First-principles data

| compound | case | functional | remark | quadrupole coupling C_Q of ¹¹⁵In [MHz] | field-gradient asymmetry η |
|---|---|---|---|---|---|
| amorphous InGaZnO4 of low density (5.53 g/cm³) | In atom (bonded to 5 O; 3.75 Å from the defect) at an O vacancy (charge 0; the missing O was bonded to 1 In and 2 Ga; nearest metals Ga at 1.5 Å, In at 1.7 Å, Ga at 2.5 Å, Zn at 3.3 Å and In at 3.4 Å) | r²SCAN | such values missed their lab check, which had only other elements; a learned potential made the glass | -196 | 0.29 |